First-principles data

According to r²SCAN, LiSc$_{2}$SbO$_{6}$ [#146] has a Sc 3d orbital occupancy per atom of 1.1, a scandium 3d band centre (filled states only, valence band top at zero) of -2.08 eV, a Sb 5s orbital occupancy per atom of 0.7, an antimony 5s band centre (filled states only, valence band top at zero) of -7.00 eV, a Sb 5p orbital occupancy per atom of 1.0 and an antimony 5p band centre (filled states only, valence band top at zero) of -3.87 eV.
At the r²SCAN level, BaPt$_{2}$ZnAl [#119] shows a perceptual lightness L* of 79, a CIELAB a* of 4, a CIELAB b* (+ yellow, − blue) of 9 and a C* (CIELAB color) of 10.
At the r²SCAN+rVV10 level, Pu2H2I3Br [P3m1] shows a minimum Pu–H interatomic distance of 2.33 Å, a minimum Pu–Br interatomic distance of 3.00 Å, a minimum H–I interatomic distance of 3.16 Å and a minimum Pu–I interatomic distance of 3.18 Å.
At the r²SCAN level, ordered YGa$_{0.2}$Al$_{0.8}$ [#123] shows a Drude plasma energy ħΩ_p of 3.58 eV, a v$_{F}$,rms of 5.76 ×10⁵ m/s, a ρ$_{0}$ × λ of 23.8 ×10⁻¹⁶ Ω m², a lowest free-carrier plasma energy of 3.14 eV, a highest plasma frequency ω$_{p}$ in any direction of 3.78 eV and a resistivity scaling figure of merit ρλ for the best axis of 21.7 ×10⁻¹⁶ Ω m².
According to r²SCAN, Sr$_{3}$In$_{2}$Al$_{2}$ [#12] has a spectral reflectance R(λ) at 450 nm of 49 %, a spectral reflectance R(λ) at 550 nm of 51 %, a spectral reflectance R(λ) at 633 nm of 53 % and a spectral reflectance R(λ) at 650 nm of 54 %.
At the r²SCAN level, RbSrIrH$_{6}$ [#216] shows a compression modulus of 36 GPa.
At the r²SCAN+rVV10 level, C$_{13}$H$_{15}$Cl$_{2}$NO$_{2}$ [#2] shows a nitrogen electric field gradient (V$_{zz}$) of 2.28 ×10²¹ V/m², a nitrogen electric field gradient (EFG) asymmetry parameter of 0.65, a N quadrupolar coupling magnitude of 1.12 MHz and a highest N NQR frequency of 1.03 MHz.
According to r²SCAN, Pd$_{6}$Cu$_{2}$Sb [#12] has a spectral reflectance R(λ) at 450 nm of 51 %, a spectral reflectance R(λ) at 550 nm of 60 %, a spectral reflectance R(λ) at 633 nm of 65 % and a spectral reflectance R(λ) at 650 nm of 66 %.